Task: estimate the r2SCAN+DMFT at 600 K with no U on the anions, paramagnetic, from the conductivity under 0.5 eV result for trigonal Ag$_{2}$CrO$_{2}$ (P$\bar{3}$m1).
Answer: DMFT plasma frequency from the optical conductivity below 0.5 eV 3.77 eV

Task: estimate the r2SCAN+DMFT at 600 K with no U on the anions and a fixed double counting, paramagnetic, from the conductivity under 0.5 eV result for monoclinic La$_{2}$Mn$_{2}$Si$_{2}$N (C2/m).
Answer: DMFT plasma frequency from the optical conductivity below 0.5 eV 3.01 eV

Q: What does r2SCAN+DMFT at 600 K with a fixed double counting, paramagnetic, from the conductivity under 0.5 eV give for tetragonal MnFe$_{2}$Co$_{3}$ (P4/mmm)?
A: The DMFT plasma frequency from the optical conductivity below 0.5 eV is 4.82 eV.

Q: What does r2SCAN+DMFT at 600 K with a fixed double counting, paramagnetic, from the conductivity under 0.5 eV give for C38-type manganese aluminum germanide?
A: The DMFT plasma frequency from the optical conductivity below 0.5 eV is 2.74 eV.

Q: What does r2SCAN+DMFT at 600 K with a fixed double counting, paramagnetic, from the conductivity under 0.5 eV give for tetragonal LaYMn$_{4}$Si$_{4}$ (P4/mmm)?
A: The DMFT plasma frequency from the optical conductivity below 0.5 eV is 3.03 eV.

Q: What does r2SCAN+DMFT at 600 K with a fixed double counting, paramagnetic, from the conductivity under 0.5 eV give for tetragonal triiron silicide (I$\bar{4}$2m)?
A: The DMFT plasma frequency from the optical conductivity below 0.5 eV is 4.11 eV.

Q: What does r2SCAN+DMFT at 600 K with a fixed double counting, paramagnetic, from the conductivity under 0.5 eV give for tetragonal Fe$_{2}$MnAl (I4/mmm)?
A: The DMFT plasma frequency from the optical conductivity below 0.5 eV is 4.28 eV.

Task: estimate the r2SCAN+DMFT at 600 K with a fixed double counting, paramagnetic, from the conductivity under 0.5 eV result for TiFe6Ga6 (Immm).
Answer: DMFT plasma frequency from the optical conductivity below 0.5 eV 3.77 eV

Task: estimate the r2SCAN+DMFT at 600 K with a fixed double counting, paramagnetic, from the conductivity under 0.5 eV result for tetragonal MnFeGa (P4/nmm) (double counting: fixed, bands: r2scan, kelvin: 600, wavelength: 5000).
Answer: DMFT plasma frequency from the optical conductivity below 0.5 eV 3.65 eV

Task: estimate the r2SCAN+DMFT at 600 K with no U on the anions and a fixed double counting, paramagnetic, from the conductivity under 0.5 eV result for Sc4TiN5 (I4/mmm) (double counting: fixed, bands: r2scan, kelvin: 600, wavelength: 633).
Answer: DMFT plasma frequency from the optical conductivity below 0.5 eV 3.53 eV

Q: What does r2SCAN+DMFT at 600 K with a fixed double counting, paramagnetic, from the conductivity under 0.5 eV give for orthorhombic MnFe$_{4}$ (Fmmm)?
A: The DMFT plasma frequency from the optical conductivity below 0.5 eV is 5.24 eV.

Task: estimate the r2SCAN+DMFT at 600 K with no U on the anions and a fixed double counting, paramagnetic, from the conductivity under 0.5 eV result for ZnMn2Te4 (Fd-3m).
Answer: DMFT plasma frequency from the optical conductivity below 0.5 eV 2.87 eV

Q: What does r2SCAN+DMFT at 600 K with a fixed double counting, paramagnetic, from the conductivity under 0.5 eV give for C15 ZrCo2 (Fd-3m)?
A: The DMFT plasma frequency from the optical conductivity below 0.5 eV is 4.42 eV.

Task: estimate the r2SCAN+DMFT at 600 K with a fixed double counting, paramagnetic, from the conductivity under 0.5 eV result for TbCo4Ga (P6/mmm).
Answer: DMFT plasma frequency from the optical conductivity below 0.5 eV 4.25 eV

Task: estimate the r2SCAN+DMFT at 600 K with a fixed double counting, paramagnetic, from the conductivity under 0.5 eV result for Mn2Fe3Al4 (P-3m1).
Answer: DMFT plasma frequency from the optical conductivity below 0.5 eV 3.79 eV

Task: estimate the r2SCAN+DMFT at 600 K with a fixed double counting, paramagnetic, from the conductivity under 0.5 eV result for rhombohedral Er$_{2}$Fe$_{3}$Ga (R$\bar{3}$m).
Answer: DMFT plasma frequency from the optical conductivity below 0.5 eV 4.24 eV

Q: What does r2SCAN+DMFT at 600 K with a fixed double counting and with a U on the anions, paramagnetic, from the conductivity under 0.5 eV give for CoCr2Se4 (C2/m) (double counting: fixed, bands: r2scan, kelvin: 600, wavelength: 5000) (remark: as a metal, which may be false)?
A: The DMFT plasma frequency from the optical conductivity below 0.5 eV is 2.34 eV.

Q: What does r2SCAN+DMFT at 600 K with no U on the anions, paramagnetic, from the conductivity under 0.5 eV give for ScVO3 (Pnma) (remark: as a metal, which may be false)?
A: The DMFT plasma frequency from the optical conductivity below 0.5 eV is 0.63 eV.

Task: estimate the r2SCAN+DMFT at 600 K with no U on the anions, paramagnetic, from the conductivity under 0.5 eV result for tetragonal ScTi$_{4}$N$_{4}$ (I4/m) (double counting: following, bands: r2scan, kelvin: 600, wavelength: 633).
Answer: DMFT plasma frequency from the optical conductivity below 0.5 eV 4.37 eV

Task: estimate the r2SCAN+DMFT at 600 K with no U on the anions, paramagnetic, from the conductivity under 0.5 eV result for Ti3O2 (R-3c).
Answer: DMFT plasma frequency from the optical conductivity below 0.5 eV 2.89 eV

Q: What does r2SCAN+DMFT at 600 K with a fixed double counting, paramagnetic, from the conductivity under 0.5 eV give for Mn3Au5 (C2/m) (double counting: fixed, bands: r2scan, kelvin: 600, wavelength: 5000)?
A: The DMFT plasma frequency from the optical conductivity below 0.5 eV is 4.43 eV.

Q: What does r2SCAN+DMFT at 600 K with a fixed double counting, paramagnetic, from the conductivity under 0.5 eV give for tetragonal triiron boride (I$\bar{4}$)?
A: The DMFT plasma frequency from the optical conductivity below 0.5 eV is 4.99 eV.

Q: What does r2SCAN+DMFT at 600 K with a fixed double counting, paramagnetic, from the conductivity under 0.5 eV give for LaCoGe (P4/nmm)?
A: The DMFT plasma frequency from the optical conductivity below 0.5 eV is 3.11 eV.

Task: estimate the r2SCAN+DMFT at 600 K with a fixed double counting, paramagnetic, from the conductivity under 0.5 eV result for orthorhombic ZrFe$_{4}$Si$_{2}$ (Pnnm).
Answer: DMFT plasma frequency from the optical conductivity below 0.5 eV 3.81 eV

Q: What does r2SCAN+DMFT at 600 K with a fixed double counting, paramagnetic, from the conductivity under 0.5 eV give for tetragonal V$_{2}$MnB$_{2}$ (P4/mbm)?
A: The DMFT plasma frequency from the optical conductivity below 0.5 eV is 4.43 eV.

Q: What does r2SCAN+DMFT at 600 K with a fixed double counting, paramagnetic, from the conductivity under 0.5 eV give for tetragonal MnZn$_{8}$ (I4/mmm) (double counting: fixed, kelvin: 600, wavelength: 250)?
A: The DMFT plasma frequency from the optical conductivity below 0.5 eV is 5.81 eV.

Task: estimate the r2SCAN+DMFT at 600 K with a fixed double counting, paramagnetic, from the conductivity under 0.5 eV result for rhombohedral Dy$_{2}$FeCo$_{3}$ (R$\bar{3}$m).
Answer: DMFT plasma frequency from the optical conductivity below 0.5 eV 4.28 eV

Task: estimate the r2SCAN+DMFT at 600 K with a fixed double counting, paramagnetic, from the conductivity under 0.5 eV result for Y3Co4 (C2/m) (double counting: fixed, bands: r2scan, kelvin: 600, wavelength: 5000).
Answer: DMFT plasma frequency from the optical conductivity below 0.5 eV 3.41 eV

Task: estimate the PBEsol+DMFT at 600 K with no U on the anions and a fixed double counting, paramagnetic, from the conductivity under 0.5 eV result for double perovskite Ca2CoReO6 (double counting: fixed, bands: pbesol, kelvin: 600, wavelength: 633).
Answer: DMFT plasma frequency from the optical conductivity below 0.5 eV 0.98 eV

Task: estimate the r2SCAN+DMFT at 600 K with a fixed double counting, paramagnetic, from the conductivity under 0.5 eV result for Co5Ni (P-62m).
Answer: DMFT plasma frequency from the optical conductivity below 0.5 eV 6.17 eV

Task: estimate the r2SCAN+DMFT at 600 K with a fixed double counting, paramagnetic, from the conductivity under 0.5 eV result for rhombohedral Co$_{4}$Ga$_{3}$Ge (R3).
Answer: DMFT plasma frequency from the optical conductivity below 0.5 eV 3.32 eV

Q: What does r2SCAN+DMFT at 600 K with J = 1 eV and a fixed double counting, paramagnetic, from the conductivity under 0.5 eV give for hexagonal Mn3Ge (P63/mmc) (j: 1.0, double counting: fixed, bands: r2scan, kelvin: 600, wavelength: 5000)?
A: The DMFT plasma frequency from the optical conductivity below 0.5 eV is 3.42 eV.